Computed values

When V_N + Cl near the Al2O3/Al0.25Ga0.75N(0001) interface (1.5 Å deep in Al0.25Ga0.75N, interface 1, Ga-face (0001) Al0.25Ga0.75N/Al2O3) is calculated with DFT-HSE06 (remark: one site in one model; shallow levels aren't counted), the preferred charge state in the p-type limit (Fermi level at the Al0.25Ga0.75N VBM) is 2 e and the most stable defect charge when the Fermi energy is at the bottom of the Al0.25Ga0.75N conduction band is 0.00 e. When an Al vacancy near the interface of SiO2 on the polar faces of Al0.25Ga0.75N (1.4 Å into the Al0.25Ga0.75N from interface 2, the N face, (000-1), of Al0.25Ga0.75N against SiO2, at a site bonded to 4 N) is calculated with HISS (remark: one site in one model; shallow levels aren't counted; the defect moves or rebonds away from this site; includes a wider rearrangement of the stack), the preferred charge state in the p-type limit (Fermi level at the Al0.25Ga0.75N VBM) is 4 e and the most stable defect charge when the Fermi energy is at the bottom of the Al0.25Ga0.75N conduction band is -3 e. When H_i at the Si3N4/Al0.25Ga0.75N interface for both polarities of Al0.25Ga0.75N (within amorphous Si3N4, 0.1 Å from interface 2, where it meets the (000-1) nitrogen face of Al0.25Ga0.75N, attached to 1 N at charge +1 versus 1 Si at charge -1) is calculated with DFT-r2SCAN (remark: one site in one model; shallow levels aren't counted), the preferred charge state in the p-type limit (Fermi level at the Al0.25Ga0.75N VBM) is 1 e and the most stable defect charge when the Fermi energy is at the bottom of the Al0.25Ga0.75N conduction band is -1 e.